Calculated properties

Task: estimate the LDA result for wurtzite AlN alloyed with Ca and Si at 16.7% and 16.7% of the cation sites, respectively ((0001) film at +1% biaxial strain, one quasi-random Al32Ca8Si8N48 cell) (remark: the same calculation in HSE06 missed its lab check).
Answer: computed E$_{g}$ (counting any defect levels) 2.48 eV

Q: What does r2SCAN on r2SCAN+rVV10 geometries give for a surface Ru atom (bonded to 9 Ru, and to C of the adsorbate; 0.1 Å above the adsorbate-free surface's top heavy atom; one of 2 alike) beside intact adsorbed benzotriazole on bare (0001)-oriented ruthenium surface (coverage 0.99 per nm²)?
A: The ground-state Bader charge of Ru is 0.07 e, the net Bader charge of the core-ionized ruthenium atom, core-hole charge included is -0.23 e and the initial-state Ru 3d5/2 CLS range over like atoms (max − min) is 0.07 eV.

Q: What does r2SCAN give for the bcc Mo(211) surface with randomly deposited F at a coverage of 8.2 atoms/nm² after annealing (mean of 2 samples, 146 Å² surface cell) (remark: not checked against measurements)?
A: The k∥-conserving fraction of electron reflection is 0.73 and the fraction of electrons reflected into a different band is 0.29.

Task: estimate the transition-state theory on r2SCAN+rVV10 result for the reaction C2H5O* + H2 → EtOH + H* at a full inhibitor layer of ethanol (bound by EtOH + OH* → C2H5O* + H2O; 3.4 per nm²) on amorphous SiO2 with 4.1 OH per nm² (1.45 nm² cell, gas at 10 Pa) (remark: this method missed its lab check on layers' densities and losses; one patch of a glass that a learned potential made; the saddle covers only part of the step; the slab has a lower form).
Answer: log10 of the net rate per site in s⁻¹ at 150 °C, for this reaction in the absence of competing ones -23.4, log10 of the net rate per site in s⁻¹ at 250 °C, for this reaction in the absence of competing ones -18.4, log10 of the net rate per site in s⁻¹ at 350 °C, for this reaction in the absence of competing ones -15.0 and log10 of the net rate per site in s⁻¹ at 450 °C, for this reaction in the absence of competing ones -12.5

Task: estimate the HSE06 on r2SCAN+rVV10 geometries result for a free-standing (0001) film of 3 cation layers cut from wurtzite (P63mc) ZnO (2×2 cell, with 1 × (O²⁻ added on the positive face and O²⁻ taken off on the negative face) per 36 Å² cell) (remark: not checked against measurements; rough, as the bare film leaves this phase).
Answer: energy change relative to the bare film per pair of surface charges added (negative = favorable) 2.511 eV

Q: What does LAK give for ZrGe2 (space group Cmcm) (r2SCAN structure, axes c < a < b)?
A: The resistivity–mean free path product for transport along a, constant-λ approximation is 20.6 ×10⁻¹⁶ Ω m², the resistivity–mean free path product for transport along b, constant-λ approximation is 55.3 ×10⁻¹⁶ Ω m², the (ρ₀λ)_c, constant mean free path is 18.2 ×10⁻¹⁶ Ω m² and the ρλ product (constant mean free path, from the direction-averaged conductivity) is 24.7 ×10⁻¹⁶ Ω m².

Q: What does r2SCAN+rVV10 give for CO at the mono-H-terminated Si(111) surface, one H per topmost Si (coverage 0.87 per nm², intact)?
A: The net Bader charge of the adsorbate is -0.01 e and the adsorbate-induced shift of the vacuum level is 0.00 eV.

Task: estimate the PBE0-D3(BJ) result for gaseous Ti(C5Me5)I3.
Answer: shortest center-to-ligand Ti-C distance 2.338 Å, longest Ti–C distance from central atom to ligand 2.356 Å, d_Ti-I (central atom-ligand bond) 2.602 Å, central Ti atomic charge from intrinsic atomic orbitals 0.96 e and net Bader charge on the Ti center 1.73 e

Task: estimate the RPBE//rev-vdW-DF2 result for Rh(CH3C(CH2)CH3)Cl2 adsorbed on Al/Rh-terminated RhAl(110) (remark: the same calculation in rev-vdW-DF2 missed its lab check; some starts fell apart, so it may be short-lived).
Answer: E$_{f}$ (vs. Rh(s), CH$_{4}$(g), HCl(g), H$_{2}$(g)) 3.00 eV

Q: What does HSE06 give for C14 Laves phase CsNa$_{2}$ (r2SCAN structure)?
A: The ballistic conductance per unit area across the (0001) plane is 0.175 ×10¹⁵ S/m², the ballistic conductance per unit area across the (10$\bar{1}$0) plane is 0.202 ×10¹⁵ S/m², the ballistic conductance per unit area across the (11$\bar{2}$0) plane is 0.203 ×10¹⁵ S/m² and the ballistic conductance per unit area across the (10$\bar{1}$1) plane is 0.217 ×10¹⁵ S/m².

Task: estimate the HISS + transition-state theory with r2SCAN prefactors result for H interstitial in 5:1:3 (In:Ga:Zn) amorphous In-Ga-Zn oxide (168-atom sample no. 2) (remark: a learned potential made the glass; the activation energy is too high, to judge by measurements; the highest saddle's energy is only estimated).
Answer: log10 D (cm²/s) at 100 °C, q = +1 -22.9, log10 D (cm²/s) at 200 °C, q = +1 -18.0, log10 D (cm²/s) at 300 °C, q = +1 -14.8 and log10 D (cm²/s) at 400 °C, q = +1 -12.6

Task: estimate the PBEsol result for the band of the antisymmetric As-H stretch of AsH2 bonded to Ge (one mode per cell) at the reacting site after the step AsH3(g) + H* → AsH2* + H2(g) (at a surface Ge atom) on (111) surface of germanium covered by hydrogen atoms (1.2 nm² cell) (remark: the product may have lower forms).
Answer: mean length of the bonds involved in the stretch 1.534 Å

Q: What does CCSD(T)//ωB97X-D3(BJ) give for gaseous SeCl(NH2) (name: amidochloroselenium) (remark: not checked against measurements)?
A: The first vertical ionization energy is 9.14 eV, the adiabatic ionization potential is 8.78 eV, the EA (adiabatic, anion made up of loosely associated fragments) is 1.76 eV and the VDE (fragmented anion, loosely held together) is 4.38 eV.

Task: estimate the ωB97M-V//ωB97X-D3(BJ) result for gaseous CoI(CO) (name: carbonyliodocobalt) (remark: spin-contaminated).
Answer: anion energy change on optimisation from the neutral molecule's geometry -0.28 eV

Q: What does r2SCAN give for LiNbO$_{3}$ (space group R3c) (LiNbO3-type structure, in uniaxial strain normal to (0001), lateral lattice held) (remark: past the first instability in r2SCAN)?
A: The separation of the niobium–oxygen neighbours most extended by the load at 12% applied tensile strain is 2.317 Å, the separation of the niobium–oxygen neighbours most extended by the load at 15% applied tensile strain is 2.377 Å, the separation of the niobium–oxygen neighbours most extended by the load at 16.5% applied tensile strain is 2.411 Å, the separation of the niobium–oxygen neighbours most extended by the load at 18% applied tensile strain is 2.447 Å and the separation of the niobium–oxygen neighbours most extended by the load at 21% applied tensile strain is 2.512 Å.

Q: What does r2SCAN+rVV10 give for the etch step *CuCl + *Cl → CuCl2(g) (the Cu is an adatom, and takes Cl from the terrace) on Cu(111) with 4.6×10¹⁴ cm⁻² Cl adsorbed on the terrace (0.88 nm² cell) (remark: not checked against measurements; the open-shell product is less sure)?
A: The maximum energy climb along the path through desorption, from any state to a later one is 3.47 eV.